Computed values

[PBEsol] K2S3 (Cmc21), (100) surface, 7.1 Å film: ionization potential (IP) = 4.68 eV
[rSCAN] indium arsenide, Ge-for-As substitution, substituted fraction x = 1/16 (remark: doubtful): net spin magnetic moment per cell = 0.422 μB, maximum local spin moment = 0.044 μB
[LDA] ZrGeSi (F222): N(E) within ~0.4 eV of E_F = 0.327 states/eV per atom
[PET-OMAD-S (machine-learned potential)] Hf5C3N2 (R-3m), neutral Hf vacancy (next to 6 N), 30-atom cell, μ_i = μ_i(pure element): E_f = 3.51 eV
[PBE] Ga2AlP2As (P3m1): formation enthalpy = -0.46 eV atom⁻¹
[PBE+D3(BJ)] zinc-blende aluminum nitride, Mg-for-Al substitution, substituted fraction x = 1/16 (remark: doubtful: it includes the strain energy of another functional's geometry): ΔE_sub = 3.36 eV
[LDA] Sb3GaSe4Te2 (Cm), free-standing 2D crystal, 2L (remark: doubtful): ionization potential (IP) = 4.84 eV
[PBE0@PBE] WMoO6 (Pmc21), sheet, 1 layer: theoretical E_g = 3.44 eV
[PBE] nickel diantimonide(001) slab (Pnnm), t_film = 5.8 Å: E_surf = 0.86 J/m²
[PBEsol] silver indium telluride (R3m), neutral In vacancy, 28-atom cell, μ_i = μ_i(pure element) (remark: doubtful: it includes the strain energy of another functional's geometry): E_f = 1.80 eV
[PBE] wurtzite mercury selenide(11-20) slab, t_film = 8.7 Å: theoretical minimum direct band gap = 0.767 eV; vs experiment: bulk HgSe (F-43m): band gap = 0.0 eV (zero-gap material)
[PBE] Co2Pd (Immm), Ni substituting for Co, 25% Ni: N(E) within ~0.4 eV of E_F = 1.028 states/eV per atom, spin polarization P close to the Fermi level = -67.35 %, net spin magnetic moment per cell = 6.688 μB, maximum local spin moment = 1.891 μB
[SCAN] rock-salt barium selenide(110) slab, t_film = 11.6 Å: EA = 2.04 eV; vs experiment: BaSe (cubic, Fm-3m): electron affinity = 0.95 eV (298 K)
[CHGNet 0.3.0 (machine-learned potential)] α-lithium aluminate(11-20) slab, t_film = 5.6 Å: E_surf = 1.42 J/m²
[revPBE] rock-salt ScN (Fm-3m): N(E) within ~0.2 eV of E_F = 0.022 states/eV per atom
[PBE] TiWO4 (P2_1/c): atomic volume = 11.1 Å³/atom
[PBE+D3(BJ)] VMoS4 (Pmmn), free-standing 2D crystal, layer number N = 1: vacuum work function = 5.91 eV
[PBE] Al2NiCo (I4/mmm): theoretical E_g = 0.00 eV
[rigid-ion Morse (force field)] Zn5MgO6(10-10) slab (P31m), t_film = 14.6 Å: E_surf = 1.28 J/m²
[rSCAN] orthorhombic nickel germanide (Pnma) (remark: doubtful: it includes the strain energy of another functional's geometry): formation enthalpy = -0.26 eV atom⁻¹
[PBE0@PBE] Zn2GeSiN4 (Pc), neutral Ge-on-Zn antisite defect (site 1 of 2), calculated in a cell of 32 atoms: theoretical electronic gap between occupied and empty levels = 2.542 eV
[PBE0] GeSi3O8 (Immm): theoretical widest DOS gap near the Fermi level E_F = 6.708 eV, theoretical electronic gap between occupied and empty levels = 6.708 eV
[PBE] PdAu (R-3m): atomic volume = 16.6 Å³/atom
[r²SCAN] SnPbSSe (Pmm2), neutral S vacancy, 32-atom cell, μ_i = μ_i(pure element): E_f = 1.67 eV